| Formula | Case | Method | Remark | Electric quadrupole coupling constant C_Q of the O-17 nucleus [MHz] |
|---|---|---|---|---|
| a-InGaZnO₄ cooled at a rate of 270 × 10¹² K/s | O atom (bonded to 2 In and 2 Zn; 3.83 Å from the defect) at an O vacancy holding one H (charge +1; as H on metal; the missing O was bonded to 1 In, 1 Ga and 2 Zn; nearest metals Zn at 1.6 Å, In at 2.2 Å, Zn at 2.6 Å, Ga at 3.1 Å and In at 3.4 Å) | HSE06 on r2SCAN geometries | such values missed their lab check; a learned potential made the glass; includes a lasting rearrangement of the glass; the sign means little, as η is near 1 | -3.02 |